DFT results

formula; symmetry; case; theory; result
AgCu₂PS₄; #121; (101) face, a half layer of Ag termination above S; r2SCAN; "mean surface excess energy per unit area 0.37 J m⁻²; mean tensile surface stress τ (in-plane average) -0.5 N/m"
CeNiAl₄; #63; (001) face, Al termination above Al and CeNiAl and, on the other side, Al termination above CeNiAl; r2SCAN; "mean surface excess energy per unit area 1.64 J m⁻²; mean tensile surface stress τ (in-plane average) 0.9 N/m"
Y₂Co₁₂P₇; #174; (112̄0) face, CoP termination above P and, on the other side, Co termination above Y₂P, Co and P; r2SCAN; "mean surface excess energy per unit area 2.18 J m⁻²; mean tensile surface stress τ (in-plane average) 1.3 N/m"
sillenite Bi₁₂TiO₂₀; -; (100) face, 2 O termination above 4 Bi and, on the other side, 2 O termination above Bi₂O₂; r2SCAN; "mean surface excess energy per unit area 0.63 J m⁻²; filled surface-state position with respect to the VB maximum 0.39 eV; depth of empty surface states below the conduction band minimum 0.18 eV; mean tensile surface stress τ (in-plane average) -0.2 N/m"
Sr₂NiReO₆; #87; (001) face, Sr₂O₂ termination above NiReO₄ and, on the other side, NiReO₄ termination above Sr₂O₂; r2SCAN; "mean surface excess energy per unit area 1.25 J m⁻²; mean tensile surface stress τ (in-plane average) 2.1 N/m"
GdPtSb; #216; (100) face, GdSb termination above Pt and, on the other side, Pt termination above GdSb; r2SCAN; "mean surface excess energy per unit area 1.20 J m⁻²; mean tensile surface stress τ (in-plane average) 0.0 N/m"
ZnBeSe2; P-4m2; (100) surface, ending in BeSe over ZnSe and, on the other side, ending in ZnSe over BeSe; r2SCAN; "mean surface excess energy per unit area 0.47 J m⁻²; depth of empty surface states below the conduction band minimum 0.42 eV; mean tensile surface stress τ (in-plane average) 0.4 N/m"
Dy2NiSn6; Cmmm; (010) surface, ending in 2 Sn over Ni and, on the other side, ending in Dy over Sn; r2SCAN; "mean surface excess energy per unit area 0.90 J m⁻²; mean tensile surface stress τ (in-plane average) -0.2 N/m"